Calculated properties

Formula; Theory; Remark; Result
gas-phase reaction ReO3(NH2) → ReO3 + NH2; ωB97M(2)//PBE0-D3(BJ); not checked against measurements; bond dissociation enthalpy at 298 K 388.8 kJ/mol
gas-phase reaction GaH2(OSiMe3) → GaH2 + OSiMe3; r2SCAN-D4//PBE0-D3(BJ); not checked against measurements; bond dissociation enthalpy at 298 K 442.3 kJ/mol
gas-phase reaction HfCl3(OCH2CF3) → HfCl3 + OCH2CF3; PBE0-D3(BJ); not checked against measurements; "bond dissociation enthalpy at 298 K 492.2 kJ/mol; ΔS of reaction at T = 298 K and p = 1 bar 178 J/(mol K)"
gas-phase reaction Hf(OMe)4(OMe2) → Hf(OMe)4 + Me2O; PBE0-D3(BJ); not checked against measurements; "bond dissociation enthalpy at 298 K 39.1 kJ/mol; ΔS of reaction at T = 298 K and p = 1 bar 144 J/(mol K)"
the gas-phase reaction GeH2Et2 → GeH2Et + Et; ωB97M(2)//PBE0-D3(BJ); -; bond dissociation enthalpy at 298 K 321.1 kJ/mol
gas-phase reaction SnH3(NHtBu) → SnH3 + NHtBu; ωB97M-V//PBE0-D3(BJ); not checked against measurements; "bond dissociation enthalpy at 298 K 282.3 kJ/mol; ΔG (298 K, 1 bar) 232 kJ/mol; ΔG (500 K, 1 bar) 196 kJ/mol; ΔG (700 K, 1 bar) 161 kJ/mol"
gas-phase reaction Ca(OH)2 → Ca(OH) + OH; ωB97M(2)//PBE0-D3(BJ); not checked against measurements; bond dissociation enthalpy at 298 K 446.7 kJ/mol
gas-phase reaction W(CO)5(PMe3) → W(CO)5 + PMe3; ωB97M(2)//PBE0-D3(BJ); this method missed its lab check; bond dissociation enthalpy at 298 K 231.8 kJ/mol